Ba3Hf2ZrO9 (P-3m1, trigonal), N_{O} center (next to 1 Hf and 1 Zr), 1 out of 18 by r²SCAN => net spin magnetic moment per cell 1 μ_B, maximum atom-resolved spin moment 0.701 μ_B
Mg3WO6 (P21/c, monoclinic) by r²SCAN => length of lattice vector a 5.095 Å, lattice constant b 5.300 Å, length of lattice vector c 9.093 Å
Mg2Pt4AlSi3 (P-4m2, tetragonal), neutral Va_{Pt} center (site 1 of 3), supercell of 40 atoms by DFT-LDA => electronic density of states near the Fermi level (within about 0.4 eV) 0.419 states/eV per atom
CaNi4Sn2 (I4/mcm, tetragonal), (101) face, 5.4 Å thick layer by HSE => work function φ 3.8 eV
Ir2In3, (0001) slab, ca. 11 Å thick, outermost indium exchanged for zinc by GGA-PBEsol => electronic density of states near the Fermi level (within about 0.2 eV) 0.451 states/eV per atom
Ta2Si (I4/mcm, tetragonal), Lu_{Ta} center, 1 out of 16 by GGA-PBEsol => electronic density of states near the Fermi level (within about 0.4 eV) 0.585 states/eV per atom
Al4CS4 (Cmc21, orthorhombic) by HSE => ΔH_f -0.9 eV/atom
wurtzite-stannite Ag2HgSnSe4, Mo_{Ag} center, 1 out of 8 by MACE-MPA-0 (machine-learned potential) => substitutional energy 1.3 eV
TaNiSi (Pnma, orthorhombic), neutral Si_{Ni} center, supercell of 24 atoms by HSE => electronic density of states near the Fermi level (within about 0.4 eV) 0.299 states/eV per atom
Y4ScAu5 (P4/mmm, tetragonal), (110) face, 9.9 Å thick layer by vdW-DF3-opt2 => work function φ 3.7 eV
MgYScPd3 (I4/mmm) by DFT-LDA => V/N 17 Å³ per atom
Cd2HgSSe2 (P3m1, trigonal), (11-20) face, 6.4 Å thick layer by HSE => computed minimum vertical band gap 2.069 eV
Pt4CuAl3 (Fmmm, orthorhombic), (100) face, 5.9 Å thick layer by r²SCAN (remark: doubtful) => electronic density of states near the Fermi level (within about 0.2 eV) 0.430 states/eV per atom
Bi2Sb2S3Te3 (Pm, monoclinic), freestanding sheet, N = 2 layers by PET-OMat-S+D3(BJ) (machine-learned potential) => energy of cleavage 0.3 J/m2
ZnIn2Se4 (Cm, monoclinic) by r²SCANh => computed band gap 0.7 eV [experimental value: ZnIn2Se4 (phase not stated): band gap 1.82 eV (single crystal, photoelectric measurements)]
ScRuIn (I4mm, tetragonal) by GGA-PBEsol => compression modulus 128 GPa
YAu, (100) film, about 11 Å thick, with Ag for the outermost Au by DFT-LDA => work function φ 3.0 eV
V2Sn (I4/mmm, tetragonal), (110) face, 4.6 Å thick layer by GGA-PBEsol => surface energy 1.5 J/m2
RhCu (I41/amd, tetragonal), neutral Cu_{Rh} center, Cu-rich environment, 32 atoms per supercell by PET-MAD-S 1.6 (machine-learned potential) => formation energy 0.1 eV
RaBe2P2 (I4/mmm, tetragonal), (100) face, 5.6 Å thick layer by r²SCAN+D3(BJ)-ATM => EA 3.6 eV
Ga4TeSeS2, freestanding sheet by GGA-PBEsol (remark: doubtful) => E_vac − E_VBM 5.3 eV
BaSrTe2 (P4/mmm, tetragonal), (110) face, 10.2 Å thick layer by MS0 => surface energy 0.3 J/m2
Si8C7Ge (F-43m, cubic), B_{C} center (site 2 of 2), 1 out of 28 by r²SCAN+D3(BJ) => substitutional energy 1.0 eV
Ta4CuTe4Se4 (I-4m2, tetragonal), W_{Ta} center, 1 out of 8 by r²SCAN => substitutional energy 0.7 eV